Computed values

We ran r2SCAN-L on Sc8Ru2ZnCu in I4/mmm (remark: doubtful: it includes the strain energy of another functional's geometry) and found that its excess enthalpy over a mechanical mixture of P4/mmm Sc4RuZn and P4/mmm Sc4RuCu is 5.648 meV per atom.